Calculated properties

According to HSE06 on r²SCAN geometries, a Zn atom (bonded to 4 O; to 5 O without the defect; 2.86 Å from the defect) at interstitial H (charge -1; as H on metal; nearest metals Ga at 1.6 Å, Zn at 1.8 Å, Zn at 2.9 Å, Ga at 3.1 Å and Zn at 3.5 Å) in amorphous InGaZnO4 (a-InGaZnO4) (remark: such values missed their lab check; a learned potential made the glass; usually not the lowest form at this charge; includes a lasting rearrangement of the glass) has a QCC C_Q for Zn-67 of -16.5 MHz.